Calculated properties

- Ir₂Co₂PbGeO₁₂ in P31m: MACE-MPA-0 (machine-learned potential) polycrystalline transverse sound velocity 2.039 km s⁻¹, ΘD (elastic) 303.9 K
- As₂Se₃, bromine at the selenium position (Br_Se) (3-fold site) in a sheet, substituted fraction x = 1/27: r²SCAN+D3(BJ)-ATM (remark: doubtful: the cells may differ in a second way, such as a distortion that only some of them made, so their differences needn't come from the stated change) ΔE_sub -0.2 eV